ZnAl4O7 (No. 15) was studied in r²SCAN (remark: without LO-TO splitting), where its maximum zone-center phonon frequency (no LO-TO splitting) equals 912 cm⁻¹. Mg2Pd3O8 (No. 12) was studied in r²SCAN (remark: without LO-TO splitting), where its maximum zone-center phonon frequency (no LO-TO splitting) equals 676 cm⁻¹.